{"compound": "orthorhombic RbNa₅As₂(010) surface", "space_group": "Immm", "system": "8.9 Å slab", "method": "HSE06 hybrid DFT", "surface energy [J/m^2]": 0.25}
{"compound": "tetragonal MnAlSi(110) surface", "space_group": "I4mm", "system": "8.5 Å slab", "method": "vdW-DF-C09", "remark": "doubtful: it includes the strain energy of another functional's geometry", "surface energy [J/m^2]": 2.31}
{"compound": "tetragonal SrMgZn(101) surface", "space_group": "P4/nmm", "system": "7.9 Å slab", "method": "HSE06 hybrid DFT", "remark": "doubtful: it includes the strain energy of another functional's geometry", "surface energy [J/m^2]": 0.70}
{"compound": "MgPbSnSe3", "space_group": "P3m1", "system": "(11-20) surface, 6.2 Å film", "method": "DFT (PBEsol)", "surface energy [J/m^2]": 0.54}
{"compound": "Ag2CdSiS3Se", "space_group": "Cm", "system": "(010) surface, 7.8 Å film", "method": "WC", "remark": "doubtful: it includes the strain energy of another functional's geometry", "surface energy [J/m^2]": 0.45}
{"compound": "monoclinic CoCr₂Se₄(001) surface", "space_group": "C2/m", "system": "16.3 Å slab", "method": "SOGGA", "remark": "doubtful: it includes the strain energy of another functional's geometry", "surface energy [J/m^2]": 1.34}
{"compound": "Sr2Ru3O8", "space_group": "C2/m", "system": "(110) surface, 5.4 Å film", "method": "DFT (PBEsol)", "remark": "doubtful", "surface energy [J/m^2]": 0.84}
{"compound": "trigonal Mg₆Ir₂Ag(0001) surface", "space_group": "P3̄m1", "system": "8.5 Å slab", "method": "SevenNet-0 (machine-learned potential)", "surface energy [J/m^2]": 0.94}